At the DFT (r2SCAN) level, tetragonal V5Pd4Pt (P4/mmm, No. 123) shows a density of states at the Fermi level of 1.00 per eV per atom.
At the DFT (r2SCAN) level, hexagonal ordered Zr0.5Ti0.5Zn3 (P-6m2, No. 187) shows a density of states at the Fermi level of 0.53 per eV per atom.
According to DFT (r2SCAN), Y2Pt3Si2 (Pbam) has a density of states at the Fermi level of 0.23 per eV per atom.
At the DFT (r2SCAN) level, cubic TaNbVRu (F-43m, No. 216) shows a density of states at the Fermi level of 0.47 per eV per atom.
According to DFT (r2SCAN), Ba5Au4Zn (P4/mmm) has a density of states at the Fermi level of 0.82 per eV per atom.
According to DFT (r2SCAN), orthorhombic Ca3Au3In (Pnma, No. 62) has a density of states at the Fermi level of 0.43 per eV per atom.
According to DFT (r2SCAN), hexagonal Ba2Ag7In12 (P-6, No. 174) has a density of states at the Fermi level of 0.36 per eV per atom.
At the DFT (r2SCAN) level, TiGa3 (I4/mmm) shows a density of states at the Fermi level of 0.27 per eV per atom.